Simulation summary

| Compound | Symmetry | Case | Functional | Remark | Result |
|---|---|---|---|---|---|
| α-cristobalite SiO₂(101) slab with 4.9 single Si–OH groups per square nanometer of surface | - | reaction O-SiH3* + MeOH → O-SiH2(OMe)* + H2 (co-reactant's ligand exchange; following O-H* + SiH3(NiPr2) → O-SiH3* + HNiPr2; the grafted Si is bonded to one O of the surface), simulation cell of area 1.63 nm² | r2SCAN+rVV10 | - | Si–O interatomic distance for the new bond in the product structure 1.65 Å; H–O interatomic distance for the new bond in the product structure 0.99 Å |
| amorphous ternary oxide containing gallium and zinc in a mole ratio of 5 to 1 | - | O atom (of a hydroxyl; neighbours Ga at 1.84 Å (which has 4 O), Zn at 2.08 Å (4 O); H at 0.981 Å; 0.98 Å from the defect) at interstitial H (charge +1; as a hydroxyl; nearest metals Ga at 2.4 Å, Zn at 2.5 Å, Ga at 3.0 Å, Ga at 3.1 Å and Ga at 3.2 Å) | LAK ΔSCF on r2SCAN geometries | a learned potential made the glass; without the cell's charged background, about 0.2 eV higher per unit of positive charge | O 1s core-level binding energy shift relative to the O average in the defect-free film 1.75 eV |
| sphalerite-structure AlN:(Mg,Sn) with 8.33 at.% Mg and 8.33 at.% Sn relative to all cations | - | zero external stress, random alloy modelled by one Al₄₀Mg₄Sn₄N₄₈ SQS | r2SCAN+rVV10 | not checked against measurements | a-axis length 4.436 Å |
| gas-phase formation of Rh(NH₂)₃F₃ and HF from Rh(NH₂)₂F₄ and NH₃ by protonolysis | - | - | ωB97M-V//ωB97X-D3(BJ) | - | κ_Eckart at the highest TS (100 °C, quartet path) 1; κ_Eckart at the highest TS (200 °C, quartet path) 1; κ_Eckart at the highest TS (300 °C, quartet path) 1; κ_Eckart at the highest TS (400 °C, quartet path) 1 |
| an extra N atom in amorphous Al60Ti40 | - | in one cell, at the highest saddle of the easiest endless path, with nearby atoms Al 1.83, Ti 1.94, Ti 2.01, Ti 2.14, Ti 2.17 Å away, without zero-point energy | PBEsol on rescaled r2SCAN geometries | not checked against measurements; for H in metallic glasses such barriers are mostly above the measured ones; a learned potential made the glass | Ea for permeation from N₂(g) per atom -1.17 eV; activation barrier for diffusion 1.90 eV |
| gas-phase dissociative electron attachment e⁻ + Y(allyl)3 → Y(allyl)2 + allyl⁻ | - | - | ωB97M-V//ωB97X-D3(BJ) | not checked against measurements | thermochemical threshold at 0 K 2.75 eV |
| 3C-silicon carbide | - | lithium dopant on a silicon site, 1 × 10^20 defects per cm^3, each with charge -1 and 2 unpaired electrons, no phonon scattering by free carriers | PBEsol (partly with r2SCAN force constants) + T-matrix and Boltzmann transport | the same calculation in r2SCAN missed its lab check on dopants that give free carriers; the defect's scattering is probably a little low; leaves out scattering by the defect's spin or reorientation; rough, as its electronic state depends on the k-points; sensitive to a small gap between the defect's levels | mean defect-induced phonon scattering rate at 2 THz 0.61 ns⁻¹; mean defect-induced phonon scattering rate at 3 THz 3.3 ns⁻¹; mean defect-induced phonon scattering rate at 4 THz 12 ns⁻¹; mean defect-induced phonon scattering rate at 6 THz 74 ns⁻¹; mean defect-induced phonon scattering rate at 8 THz 130 ns⁻¹; mean defect-induced phonon scattering rate at 12 THz 110 ns⁻¹ |
| amorphous InGaZnO4 of low density (4.75 g/cm³) | - | Ga atom (with a share of the trapped electrons; neighbours O at 1.82, 1.86 and 1.91 Å; nearest metal In at 2.63 Å; 1.71 Å from the defect) at an O vacancy (charge 0; the missing O was bonded to 2 In and 1 Ga; nearest metals In at 1.5 Å, Ga at 1.7 Å, Zn at 2.5 Å, In at 2.7 Å and Ga at 3.0 Å) | LAK on r2SCAN geometries | such values missed their lab check; a learned potential made the glass; includes a lasting rearrangement of the glass; the sign means little, as η is near 1 | gallium-71 quadrupolar coupling C_Q 14.1 MHz; EFG asymmetry parameter η 0.94 |
| SiGe (F-43m) with Zn replacing 1.56% of the Ge atoms (3.7×10²⁰ cm⁻³) | - | ordered alloy, periodically repeated neutral dopants, lattice constants fixed at the undoped r2SCAN values, no SOC | TASK on r2SCAN geometries | not checked against measurements; the mass is rough, as the band is strongly mixed | doped-to-undoped band velocity ratio at the Fermi surface, corrected for supercell band folding 0.88 |
| ZrO₂:Ho (Pca2₁, 6.25% cation-site substitution, 1.56% of O sites vacant for charge balance) | - | unstressed, one Zr₃₀Ho₂O₆₃ special quasi-random structure, single-domain, long axis labelled 1, positive 3 along the polarization relative to the fluorite parent phase | DFT (PBEsol) | not checked against measurements | C11 347 GPa; C22 362 GPa; C33 357 GPa; C23 124 GPa; C13 113 GPa; C12 143 GPa |
| titanium substituting for gallium together with added hydrogen near the amorphous HfO₂/amorphous InGaZnO₄ interface | - | distance from interface 1 into the amorphous InGaZnO₄: 2.9 Å | HISS | one site in one model; not checked against measurements | binding energy Eb referenced to an isolated H atom, positive for a bound state, for the Fermi level at the valence band maximum of amorphous InGaZnO₄ 5.87 eV; binding energy of H relative to a free H atom (positive if bound), Fermi level at midgap of amorphous InGaZnO₄ 4.10 eV; E_bind of H (isolated-atom reference, positive = stable against loss of the atom), EF at the amorphous InGaZnO₄ CBM 2.32 eV |
| interstitial oxygen near the interface between amorphous HfO₂ and the underlying amorphous In₂O₃ | - | inside the amorphous In₂O₃ film, 6.8 Å off interface 1, +2 state bonded to 1 indium and 2 oxygen, -2 state bonded to 4 indium | TASK | one site in one model; a metastable level in HSE06; the glass itself may hold the carrier; includes a wider rearrangement of the stack; the defect moves or rebonds away from this site; not converged with the cell's size; its depth differs with its charge; the same calculation in HSE06 missed its lab check | E(0/-1) − EV, with EV of amorphous In₂O₃ 1.74 eV; E(-1/-2) − EV, with EV of amorphous In₂O₃ 0.76 eV |
| acac adlayer on the Al-terminated (101̄1) surface of Ni₂Al₃ | - | 1.21 nm² cell, acac: acetylacetonate | optB88-vdW//rev-vdW-DF2 | not checked against measurements; a forced packing, past saturation | average formation energy per adsorbate at a coverage of 4.1 nm⁻², relative to gas-phase CH₄, H₂O and H₂ 2.86 eV |
| polar orthorhombic hafnia | Pca2₁ | defect pair of a nitrogen dopant on an oxygen site and an aluminum dopant on a hafnium site, charge -1, spin 1/2, on the O site with 3 Hf at a mean 2.10 Å, about C1 symmetry, nucleus: Hf with 6 O at 2.02 to 2.31 Å and 1 N at 2.22 Å, 2.22 Å from the atom with the most spin, mean of 2 alike | HSE06 hybrid DFT | the electron may be partly the host's own | site spin magnetisation (Voronoi-cell integration) -0.005 electrons; l = 0 projected spin population in the atom's PAW sphere -0.001 electrons; Nd↑ − Nd↓ in the atom's PAW sphere -0.007 electrons |
| amorphous Al₂O₃/amorphous In₃GaZn₂O₈ heterostructure | - | Zn atom (bonded to 4 O at 1.90 to 2.12 Å; 4.5 Å from the defect's centre; 3.6 Å into the amorphous In3GaZn2O8 from the interface) at an O vacancy (charge 0; 1.1 Å into the amorphous In3GaZn2O8 from the interface) in a stack | HSE06 hybrid DFT | one small model of the interface; includes a wider rearrangement of the stack; atoms move off their sites | zinc partial atomic charge (IAO scheme, ground state) 1.51 e |
| Mo(110)/a-Al₂O₃/Mo(110) MIM structure with 6.2 added oxygen atoms per nm² | - | added Al atom (bonded to 3 O at 1.84 to 1.90 Å and 1 Mo at 2.75 Å; 1.0 Å outside the electrode's outer plane) at Al on Mo's site (1.0 Å outside the electrode's outer plane) in a stack | r2SCAN ΔSCF | atoms' shifts narrowly missed their lab check; one small model of the interface; the stack has a lower, rebuilt form; the shift's zero is unsure by a few tenths of an eV; the frozen core made Al's shifts 12% off in test molecules | Al 2p core-level shift relative to the mean binding energy 3 to 5.5 Å from the metal in defect-free amorphous Al₂O₃ -1.54 eV |